methylated amorphous SiO2 (a model of SiOCH), with 2.8 Si-CH3 and 1.4 OH per nm², MoO2Cl2 adsorbed on a full inhibitor layer of trimethoxy(propyl)silane (bound by Si(nPr)(OMe)3 + H* → SiC5H13O2* + CH4O; 0.7 per nm²), 1.45 nm² cell, gas at 10 Pa by transition-state theory on r2SCAN+rVV10 (remark: not checked against measurements; one patch of a glass that a learned potential made; the slab may have a lower form; with estimated vibrations) => log10 of the equilibrium fractional coverage by the intact molecule, ignoring reactions (400 °C) -9.9
bare Ru(0001), HfCl4 adsorbed on a full inhibitor layer of butanal (bound by butanal → C4H7O* + ½ H2; 3.8 per nm²), 1.57 nm² cell, gas at 10 Pa by transition-state theory on r2SCAN+rVV10 (remark: not checked against measurements; it binds more strongly between the inhibitors; with estimated vibrations) => log10 of the equilibrium fractional coverage by the intact molecule, ignoring reactions (250 °C) -8.8